1. antipolar orthorhombic (Pbca) ZrO2 with S on 3.12% of the anion sites, fully relaxed Zr32O62S2 supercell: DFT-PBEsol (remark: not checked against measurements) energy above the polar orthorhombic phase (Pca2_1) -19.1 meV per formula unit
2. antipolar Pbca phase of Hf0.5Zr0.5O2 with Sc and W substituted on 6.25% and 3.12% of the cation sites, respectively, zero pressure, one Zr15Hf14Sc2WO64 SQS: DFT (LDA) (remark: not checked against measurements) energy above the polar orthorhombic phase (Pca2_1) -14.0 meV per formula unit